Simulation summary

We ran rev-vdW-DF2 on cyclo-CH2CH2CH2CH2CH2CH_ads at the Mo(321) surface and found that its minimum adsorbate–surface C–Mo distance is 2.25 Å, its minimum adsorbate–surface H–Mo distance is 2.05 Å, its maximum C-C bond length within the adsorbate is 1.54 Å and its adsorbate C–H bond length is 1.17 Å.